Computed values

Compound & Space group & System & Functional & Remark & Result \\
\hline
VTaCN & P31m & +0.75% uniaxial deformation along [11$\bar{2}$0] & r2SCAN meta-GGA & - & lattice constant c 5.507 Å; density 10.57 g/cm³; mean distance to the nearest neighbour 2.142 Å; shortest distance from V to its first shell of neighbours 2.110 Å; longest distance from V to its first shell of neighbours 2.149 Å; mean transverse strain -0.157 % \\
Ga$_{2}$TeSe & P$\bar{6}$m2 & - & r2SCAN+D3(BJ) & doubtful & density 5.233 g/cm³ \\
Al$_{9}$CuAgIr & P4mm & (001) biaxial strain, ε$_{∥}$ = +2.25%, ε$_{⊥}$ = 0 & MACE-MPA-0 (machine-learned potential) & - & energy relative to the unstrained cell 10.15 meV/atom; mean in-plane stress, positive in tension 4.454 GPa \\
Zn$_{3}$SeTe$_{2}$ & C222$_{1}$ & - & AM05 & - & hole mass (harmonic mean over directions) 0.204 m_e \\